Simulation summary

reactant complex of the gas-phase protolysis MoCp2Cl2 + HI → MoCp2ClI + HCl, singlet | ωB97M-V//ωB97X-D3(BJ) (remark: not checked against measurements) | ΔH(298 K) relative to separated reactants: -32.9 kJ/mol
TS2 structure on the Ge–O cleavage pathway of Ge(OH)3-OGe(OH)3 (a molecular model of GeO2) reacting with H3PO4 in water, 4 further explicit waters, etchant at 1 mol/L, associative path; at this point: H transfer | B3LYP-D4/C-PCM | Ge-O bond distance (bond to the leaving group): 1.998 Å | magnitude of the imaginary frequency ν‡: 446 1/cm
H adatom on Ir(111) already carrying 3.9 CO species/nm², 1.03 nm² cell | RPBE//rev-vdW-DF2 (remark: the same calculation in rev-vdW-DF2 missed its lab check on clean surfaces) | E_f [reference species: H2(g)]: -0.21 eV | ΔΔE_ads vs. clean surface (positive = weaker binding): 0.16 eV
gas-phase PtF6 + SiH2Cl2 ligand-exchange product complex before dissociation into PtClF5 and SiH2ClF, triplet | PW6B95-D3(BJ)//ωB97X-D3(BJ) (remark: not checked against measurements; strong spin-orbit coupling is left out) | ΔH(298 K) relative to separated reactants: -176.8 kJ/mol